Calculated properties

Compound & Space group & Theory & Remark & Result \\
\hline
LaScZn2 & P4/mmm & PET-OMat-S (machine-learned potential) & - & C44 34.38 GPa; Poisson's ratio (Hill) 0.310 \\
Lu₂Ir₃Ga & R3̄m, rhombohedral & PET-OMat-S (machine-learned potential) & - & C44 46.64 GPa; Poisson's ratio (Hill) 0.316; longitudinal acoustic velocity (polycrystalline average) 4.129 km s⁻¹; polycrystalline transverse sound velocity 2.140 km s⁻¹; elastic Debye temperature θ_D 274.2 K \\
Na2H6GeO6 & R-3 & SevenNet-l3i5 (machine-learned potential) & doubtful: it relaxed to a cell whose proportions differ from the given one's by over 8% & C44 20.59 GPa; Poisson's ratio (Hill) 0.326; longitudinal acoustic velocity (polycrystalline average) 3.979 km s⁻¹; polycrystalline transverse sound velocity 2.023 km s⁻¹; elastic Debye temperature θ_D 327.3 K \\
BaCdS₂O₈ & R3̄, rhombohedral & MACE-MPA-0 (machine-learned potential) & - & C44 28.63 GPa; Poisson's ratio (Hill) 0.283; longitudinal acoustic velocity (polycrystalline average) 4.182 km s⁻¹; polycrystalline transverse sound velocity 2.302 km s⁻¹; elastic Debye temperature θ_D 315.0 K \\
La₂AuGe & Fm3̄m, cubic & GGA-PBEsol & - & C44 14.54 GPa; polarization-averaged intraband plasma energy 3.592 eV; ρ_0λ averaged over transport directions 13.15 10⁻¹⁶ Ω m²; Poisson's ratio (Hill) 0.409; longitudinal acoustic velocity (polycrystalline average) 3.140 km s⁻¹; polycrystalline transverse sound velocity 1.230 km s⁻¹ \\
Al4NP3 & R3m & GFN1-xTB (tight binding) & - & C44 30.26 GPa; Poisson's ratio (Hill) 0.294; Vickers hardness H_V from an empirical formula 5.242 GPa; longitudinal acoustic velocity (polycrystalline average) 7.194 km s⁻¹; polycrystalline transverse sound velocity 3.886 km s⁻¹; elastic Debye temperature θ_D 480.6 K \\
VTa₃Nb₂C₆ & P3m1, trigonal & MACE-MPA-0 (machine-learned potential) & - & C44 225.4 GPa; Poisson's ratio (Hill) 0.258; longitudinal acoustic velocity (polycrystalline average) 7.465 km s⁻¹; polycrystalline transverse sound velocity 4.263 km s⁻¹; elastic Debye temperature θ_D 635.5 K \\
YZnGa₂ & P4/mmm, tetragonal & SevenNet-0 (machine-learned potential) & - & C44 33.42 GPa; Poisson's ratio (Hill) 0.317; longitudinal acoustic velocity (polycrystalline average) 3.924 km s⁻¹; polycrystalline transverse sound velocity 2.032 km s⁻¹; elastic Debye temperature θ_D 252.3 K \\
MgGeS₂ & R3̄m, rhombohedral & PET-OMat-S (machine-learned potential) & - & C44 49.13 GPa; Poisson's ratio (Hill) 0.234; longitudinal acoustic velocity (polycrystalline average) 5.968 km s⁻¹; polycrystalline transverse sound velocity 3.517 km s⁻¹; elastic Debye temperature θ_D 432.9 K \\
Cd3HgZn3Se7 & R3m & PET-MAD-S 1.6 (machine-learned potential) & - & C44 17.04 GPa; Poisson's ratio (Hill) 0.334; longitudinal acoustic velocity (polycrystalline average) 3.657 km s⁻¹; polycrystalline transverse sound velocity 1.826 km s⁻¹; elastic Debye temperature θ_D 205.2 K \\
Nb2Os3Sn2 & R3m & MACE-MPA-0 (machine-learned potential) & - & C44 55.20 GPa; Poisson's ratio (Hill) 0.364; longitudinal acoustic velocity (polycrystalline average) 4.826 km s⁻¹; polycrystalline transverse sound velocity 2.233 km s⁻¹; elastic Debye temperature θ_D 286.9 K \\
ordered Zr₀.₅Ti₀.₂₅Hf₀.₂₅N & I4/mmm, tetragonal & SevenNet-0 (machine-learned potential) & - & C44 67.38 GPa; Poisson's ratio (Hill) 0.336; longitudinal acoustic velocity (polycrystalline average) 7.012 km s⁻¹; polycrystalline transverse sound velocity 3.485 km s⁻¹; elastic Debye temperature θ_D 514.5 K \\
CsO₃I & R3m, rhombohedral & GGA-PBEsol & - & C44 14.15 GPa; Poisson's ratio (Hill) 0.243; longitudinal acoustic velocity (polycrystalline average) 2.885 km s⁻¹; polycrystalline transverse sound velocity 1.680 km s⁻¹; elastic Debye temperature θ_D 206.0 K \\
Zr2Sn3S4Se6 & P3m1 & PET-OMat-S+D3(BJ) (machine-learned potential) & - & C44 10.27 GPa; Poisson's ratio (Hill) 0.256 \\
Lu₂CoNi₃ & R3̄m, rhombohedral & PET-OMat-S (machine-learned potential) & - & C44 48.42 GPa; Poisson's ratio (Hill) 0.318; longitudinal acoustic velocity (polycrystalline average) 4.234 km s⁻¹; polycrystalline transverse sound velocity 2.187 km s⁻¹; elastic Debye temperature θ_D 298.6 K \\
CdHgZnTe₃ & P3m1, trigonal & GGA-PBEsol & - & C44 14.09 GPa; Poisson's ratio (Hill) 0.340; longitudinal acoustic velocity (polycrystalline average) 3.160 km s⁻¹; polycrystalline transverse sound velocity 1.554 km s⁻¹; elastic Debye temperature θ_D 163.2 K \\
Zr3Pd4As4 & I-42m & PET-OMAD-S (machine-learned potential) & - & C44 45.44 GPa; Poisson's ratio (Hill) 0.355; longitudinal acoustic velocity (polycrystalline average) 4.541 km s⁻¹; polycrystalline transverse sound velocity 2.154 km s⁻¹; elastic Debye temperature θ_D 267.0 K \\
LiZrPtIn & F-43m & vdW-DF3-opt2 & - & C44 93.61 GPa; Poisson's ratio (Hill) 0.282; longitudinal acoustic velocity (polycrystalline average) 4.643 km s⁻¹; polycrystalline transverse sound velocity 2.559 km s⁻¹; elastic Debye temperature θ_D 329.1 K \\
ZnPbP₂ & P4̄m2, tetragonal & GGA-PBEsol & - & C44 44.34 GPa; Poisson's ratio (Hill) 0.284; longitudinal acoustic velocity (polycrystalline average) 4.277 km s⁻¹; polycrystalline transverse sound velocity 2.351 km s⁻¹; elastic Debye temperature θ_D 272.4 K \\
Zn₃GaAlS₆ & R3m, rhombohedral & GGA-PBEsol & - & C44 24.86 GPa; Poisson's ratio (Hill) 0.325; longitudinal acoustic velocity (polycrystalline average) 5.302 km s⁻¹; polycrystalline transverse sound velocity 2.701 km s⁻¹; elastic Debye temperature θ_D 337.4 K \\
BaSrAuP & F-43m & GGA-PBEsol & - & C44 20.40 GPa; Poisson's ratio (Hill) 0.270; longitudinal acoustic velocity (polycrystalline average) 3.435 km s⁻¹; polycrystalline transverse sound velocity 1.927 km s⁻¹; elastic Debye temperature θ_D 212.0 K \\
Y₄SbS₃ & I4/mmm, tetragonal & GGA-PBEsol & - & C44 24.68 GPa; Poisson's ratio (Hill) 0.284; longitudinal acoustic velocity (polycrystalline average) 5.297 km s⁻¹; polycrystalline transverse sound velocity 2.908 km s⁻¹; elastic Debye temperature θ_D 341.3 K \\
Ca₂Ni₃Au & R3̄m, rhombohedral & PET-OMat-S (machine-learned potential) & - & C44 40.43 GPa; Poisson's ratio (Hill) 0.309; longitudinal acoustic velocity (polycrystalline average) 4.463 km s⁻¹; polycrystalline transverse sound velocity 2.345 km s⁻¹; elastic Debye temperature θ_D 304.5 K \\
TiRhAs & F4̄3m, cubic & GGA-PBEsol & - & C44 76.00 GPa; Poisson's ratio (Hill) 0.345; longitudinal acoustic velocity (polycrystalline average) 5.775 km s⁻¹; polycrystalline transverse sound velocity 2.810 km s⁻¹; elastic Debye temperature θ_D 369.5 K \\
Hg7Se5Te2 & R3m & PET-OMat-S+D3(BJ) (machine-learned potential) & - & C44 10.88 GPa; Poisson's ratio (Hill) 0.369; longitudinal acoustic velocity (polycrystalline average) 2.786 km s⁻¹; polycrystalline transverse sound velocity 1.269 km s⁻¹; elastic Debye temperature θ_D 135.4 K \\
HfGeO₄ & I4₁/a, tetragonal & GGA-PBEsol & - & C44 80.82 GPa; highest Γ-point phonon frequency of the simulation cell 772.5 cm-1; Poisson's ratio (Hill) 0.315; longitudinal acoustic velocity (polycrystalline average) 6.567 km s⁻¹; polycrystalline transverse sound velocity 3.412 km s⁻¹; elastic Debye temperature θ_D 524.2 K \\
RbKAgNbO₄ & I4̄, tetragonal & GGA-PBEsol & - & C44 11.28 GPa; highest Γ-point phonon frequency of the simulation cell 798.5 cm-1; Poisson's ratio (Hill) 0.409; longitudinal acoustic velocity (polycrystalline average) 3.720 km s⁻¹; polycrystalline transverse sound velocity 1.458 km s⁻¹; elastic Debye temperature θ_D 182.1 K \\
ZnMn₃Te₄ & R3m, rhombohedral & GGA-PBEsol & not the ground state & C44 10.62 GPa; maximum site-projected spin moment 4.435 μ_B; Poisson's ratio (Hill) 0.336; longitudinal acoustic velocity (polycrystalline average) 3.084 km s⁻¹; polycrystalline transverse sound velocity 1.533 km s⁻¹; elastic Debye temperature θ_D 165.0 K \\
Ni₂PdSi₂ & P4/mbm, tetragonal & SevenNet-0 (machine-learned potential) & - & C44 43.01 GPa; Poisson's ratio (Hill) 0.388; longitudinal acoustic velocity (polycrystalline average) 5.636 km s⁻¹; polycrystalline transverse sound velocity 2.414 km s⁻¹; elastic Debye temperature θ_D 352.2 K \\
VCr₃ & Fm3̄m, cubic & GGA-PBEsol & - & C44 83.82 GPa; Poisson's ratio (Hill) 0.311; longitudinal acoustic velocity (polycrystalline average) 7.438 km s⁻¹; polycrystalline transverse sound velocity 3.897 km s⁻¹; elastic Debye temperature θ_D 574.9 K \\
RbLiHgTe₂ & I4̄m2, tetragonal & PET-OMAD-S (machine-learned potential) & - & C44 6.81 GPa; Poisson's ratio (Hill) 0.300; longitudinal acoustic velocity (polycrystalline average) 2.342 km s⁻¹; polycrystalline transverse sound velocity 1.252 km s⁻¹; elastic Debye temperature θ_D 132.6 K \\
TiVNi₂Si₄ & P4/mmm, tetragonal & PET-OMat-S (machine-learned potential) & - & C44 55.75 GPa; Poisson's ratio (Hill) 0.356 \\